Task: estimate the rev-vdW-DF2//r2SCAN+rVV10 result for the reaction GeH4(g) → GeH3* + H* (dissociative adsorption) at neighbouring atoms of two dimers in one row (bare Ge and bare Ge) on bare Si(001)-2×1 surface (2.36 nm² cell) (remark: not checked against measurements).
Answer: adsorption energy before reaction (negative if bound) -0.35 eV

Q: What does transition-state theory on r2SCAN+rVV10 give for the reaction MoOCl4 → MoOCl3* + Cl* at a full inhibitor layer of 3-hexyne (bound by hexyne → C6H9* + ½ H2; 3.4 per nm²) on clean W(110) surface (1.48 nm² cell, gas at 10 Pa) (remark: not checked against measurements; a product has no bond to the surface, and might desorb; each molecule is taken to wait as the bound ion; its electronic state is in doubt; with estimated vibrations)?
A: The log10 of the reverse rate constant in s⁻¹ (400 °C) is 4.9.